Calculated properties

crystal & functional & cell volume per atom [Å³/atom] \\
\hline
chalcopyrite As2SiZn & HSE06 & 21.6 \\